Computed values

crystal  system  method  remark  ΔIP vs. bare film (bulk VBM reference, mean of both surfaces) [eV]
substrate-free HfO₂ film 5 cation layers thick, cut parallel to the (111) plane of the monoclinic P21/c crystal  both surfaces substituted, each with 1 × (3 O → 2 N) per 49 Å²  r2SCAN+rVV10  not checked against measurements  -0.65
free-standing (010) slab of polar orthorhombic (Pca21) ZrO₂ with 6 cation layers  polar axis along c, 2 NH₃ adsorbed on each surface per 27 Å² cell  r2SCAN+rVV10  not checked against measurements; the bare film is only metastable; sensitive to the arrangement of H  -3.11
free-standing (100) slab of polar orthorhombic (Pca21) Hf₀.₅Zr₀.₅O₂ with 6 cation layers  1:1 replacement of O with NH on both faces, 2 per face per 26 Å² cell, Hf and Zr occupying alternate planes, polar along c  r2SCAN+rVV10  not checked against measurements; the bare film is only metastable; sensitive to the arrangement of H  -1.98